* Pd3Cu2Ga4 in C2/m, no. 12: r2SCAN meta-GGA ωp 5.71 eV, r.m.s. Fermi speed 7.62 ×10⁵ m/s, ρ0 × λ 12.0 ×10⁻¹⁶ Ω m², minimum plasma frequency 5.00 eV, Drude plasma energy (maximum over directions) 6.14 eV, resistivity–mean free path product along the best axis 10.6 ×10⁻¹⁶ Ω m²
* Nb3VC2P2 in P3m1: r2SCAN meta-GGA ωp 4.44 eV, r.m.s. Fermi speed 5.13 ×10⁵ m/s, ρ0 × λ 13.5 ×10⁻¹⁶ Ω m², minimum plasma frequency 4.39 eV, Drude plasma energy (maximum over directions) 4.47 eV, resistivity–mean free path product along the best axis 13.1 ×10⁻¹⁶ Ω m²
* Ce4N2S3 in C2/m: r2SCAN meta-GGA ωp 0.81 eV, r.m.s. Fermi speed 0.92 ×10⁵ m/s, ρ0 × λ 109 ×10⁻¹⁶ Ω m², minimum plasma frequency 0.49 eV, Drude plasma energy (maximum over directions) 1.10 eV, resistivity–mean free path product along the best axis 72.9 ×10⁻¹⁶ Ω m²
* V3RhAu in I4mm, no. 107: r2SCAN meta-GGA ωp 2.83 eV, r.m.s. Fermi speed 2.31 ×10⁵ m/s, ρ0 × λ 15.7 ×10⁻¹⁶ Ω m², minimum plasma frequency 2.73 eV, Drude plasma energy (maximum over directions) 2.87 eV, resistivity–mean free path product along the best axis 15.0 ×10⁻¹⁶ Ω m²
* Y2ScPtGa3Ge2 in Amm2: r2SCAN meta-GGA ωp 3.27 eV, r.m.s. Fermi speed 4.09 ×10⁵ m/s, ρ0 × λ 20.5 ×10⁻¹⁶ Ω m², minimum plasma frequency 3.08 eV, Drude plasma energy (maximum over directions) 3.58 eV, resistivity–mean free path product along the best axis 17.8 ×10⁻¹⁶ Ω m²
* Nb2Co21B6 in Fm-3m, no. 225: r2SCAN meta-GGA ωp 2.92 eV, r.m.s. Fermi speed 2.15 ×10⁵ m/s, ρ0 × λ 15.7 ×10⁻¹⁶ Ω m², spin polarisation of the current 51 %
* Sc2AsP in P4/mmm, no. 123: r2SCAN meta-GGA ωp 2.35 eV, r.m.s. Fermi speed 6.37 ×10⁵ m/s, ρ0 × λ 58.6 ×10⁻¹⁶ Ω m², minimum plasma frequency 2.25 eV, Drude plasma energy (maximum over directions) 2.56 eV, resistivity–mean free path product along the best axis 50.6 ×10⁻¹⁶ Ω m²
* Au8InAl2 in C2/m, no. 12: r2SCAN meta-GGA ωp 6.29 eV, r.m.s. Fermi speed 11.0 ×10⁵ m/s, ρ0 × λ 14.2 ×10⁻¹⁶ Ω m², minimum plasma frequency 5.75 eV, Drude plasma energy (maximum over directions) 6.73 eV, resistivity–mean free path product along the best axis 12.5 ×10⁻¹⁶ Ω m²
* NiCoSb2S2 in P2_1, no. 4: r2SCAN meta-GGA ωp 1.58 eV, r.m.s. Fermi speed 2.95 ×10⁵ m/s, ρ0 × λ 69.0 ×10⁻¹⁶ Ω m², minimum plasma frequency 1.47 eV, Drude plasma energy (maximum over directions) 1.65 eV, resistivity–mean free path product along the best axis 62.8 ×10⁻¹⁶ Ω m²
* Mg3Al8 in C2/m, no. 12: r2SCAN meta-GGA ωp 8.93 eV, r.m.s. Fermi speed 11.9 ×10⁵ m/s, ρ0 × λ 7.70 ×10⁻¹⁶ Ω m², minimum plasma frequency 8.62 eV, Drude plasma energy (maximum over directions) 9.15 eV, resistivity–mean free path product along the best axis 7.42 ×10⁻¹⁶ Ω m²
* Nb2Fe3Zn in R-3m: r2SCAN meta-GGA ωp 2.77 eV, r.m.s. Fermi speed 2.27 ×10⁵ m/s, ρ0 × λ 16.0 ×10⁻¹⁶ Ω m², minimum plasma frequency 2.02 eV, Drude plasma energy (maximum over directions) 3.08 eV, resistivity–mean free path product along the best axis 13.6 ×10⁻¹⁶ Ω m²
* Cs3SrCr2Br9 in P-3m1, no. 164: r2SCAN+U+rVV10 ωp 0.40 eV, r.m.s. Fermi speed 1.92 ×10⁵ m/s, ρ0 × λ 635 ×10⁻¹⁶ Ω m², minimum plasma frequency 0.17 eV, Drude plasma energy (maximum over directions) 0.47 eV, resistivity–mean free path product along the best axis 455 ×10⁻¹⁶ Ω m²
* VNi15Sn4 in P4/mmm: r2SCAN meta-GGA ωp 1.78 eV, r.m.s. Fermi speed 2.64 ×10⁵ m/s, ρ0 × λ 42.5 ×10⁻¹⁶ Ω m², minimum plasma frequency 1.35 eV, Drude plasma energy (maximum over directions) 1.96 eV, resistivity–mean free path product along the best axis 34.3 ×10⁻¹⁶ Ω m²
* PtAgIn4 in P4/mmm, no. 123: r2SCAN meta-GGA ωp 7.10 eV, r.m.s. Fermi speed 11.5 ×10⁵ m/s, ρ0 × λ 11.6 ×10⁻¹⁶ Ω m², minimum plasma frequency 6.83 eV, Drude plasma energy (maximum over directions) 7.23 eV, resistivity–mean free path product along the best axis 11.3 ×10⁻¹⁶ Ω m²
* La8AgIn2 in Immm, no. 71: r2SCAN meta-GGA ωp 2.36 eV, r.m.s. Fermi speed 2.54 ×10⁵ m/s, ρ0 × λ 24.1 ×10⁻¹⁶ Ω m², minimum plasma frequency 2.28 eV, Drude plasma energy (maximum over directions) 2.49 eV, resistivity–mean free path product along the best axis 22.9 ×10⁻¹⁶ Ω m²
* Sc2RhPt9 in P4/mmm, no. 123: r2SCAN meta-GGA ωp 3.99 eV, r.m.s. Fermi speed 3.31 ×10⁵ m/s, ρ0 × λ 12.0 ×10⁻¹⁶ Ω m², minimum plasma frequency 2.82 eV, Drude plasma energy (maximum over directions) 4.46 eV, resistivity–mean free path product along the best axis 9.92 ×10⁻¹⁶ Ω m²
* Sr4RhBi in C2/c: r2SCAN meta-GGA ωp 1.74 eV, r.m.s. Fermi speed 3.41 ×10⁵ m/s, ρ0 × λ 59.9 ×10⁻¹⁶ Ω m², minimum plasma frequency 1.30 eV, Drude plasma energy (maximum over directions) 2.13 eV, resistivity–mean free path product along the best axis 42.7 ×10⁻¹⁶ Ω m²
* Ni2PtSe4 in Fd-3m, no. 227: r2SCAN meta-GGA ωp 3.92 eV, r.m.s. Fermi speed 4.82 ×10⁵ m/s, ρ0 × λ 16.1 ×10⁻¹⁶ Ω m²
* CaFeCuC in P4/nmm, no. 129: r2SCAN meta-GGA ωp 2.65 eV, r.m.s. Fermi speed 2.84 ×10⁵ m/s, ρ0 × λ 21.7 ×10⁻¹⁶ Ω m², minimum plasma frequency 1.37 eV, Drude plasma energy (maximum over directions) 3.09 eV, resistivity–mean free path product along the best axis 16.1 ×10⁻¹⁶ Ω m²
* Ti5NiRu4 in P4/mmm, no. 123: r2SCAN meta-GGA ωp 3.00 eV, r.m.s. Fermi speed 3.79 ×10⁵ m/s, ρ0 × λ 25.1 ×10⁻¹⁶ Ω m², minimum plasma frequency 2.73 eV, Drude plasma energy (maximum over directions) 3.13 eV, resistivity–mean free path product along the best axis 24.4 ×10⁻¹⁶ Ω m²
* ScIrAl in Pnma, no. 62: r2SCAN meta-GGA ωp 3.09 eV, r.m.s. Fermi speed 3.15 ×10⁵ m/s, ρ0 × λ 17.2 ×10⁻¹⁶ Ω m², minimum plasma frequency 2.51 eV, Drude plasma energy (maximum over directions) 3.48 eV, resistivity–mean free path product along the best axis 14.1 ×10⁻¹⁶ Ω m²
* K3Sc2HfTe6 in C2/m: r2SCAN+rVV10 ωp 1.94 eV, r.m.s. Fermi speed 3.18 ×10⁵ m/s, ρ0 × λ 44.0 ×10⁻¹⁶ Ω m², minimum plasma frequency 0.89 eV, Drude plasma energy (maximum over directions) 2.29 eV, resistivity–mean free path product along the best axis 31.7 ×10⁻¹⁶ Ω m²
* Hf2Pt3 in Cmcm, no. 63: r2SCAN meta-GGA ωp 4.21 eV, r.m.s. Fermi speed 5.28 ×10⁵ m/s, ρ0 × λ 15.5 ×10⁻¹⁶ Ω m², minimum plasma frequency 3.87 eV, Drude plasma energy (maximum over directions) 4.41 eV, resistivity–mean free path product along the best axis 13.8 ×10⁻¹⁶ Ω m²
* AgRhAsO6 in P-31c, no. 163: r2SCAN meta-GGA ωp 1.30 eV, r.m.s. Fermi speed 1.33 ×10⁵ m/s, ρ0 × λ 42.9 ×10⁻¹⁶ Ω m², minimum plasma frequency 1.27 eV, Drude plasma energy (maximum over directions) 1.36 eV, resistivity–mean free path product along the best axis 41.4 ×10⁻¹⁶ Ω m²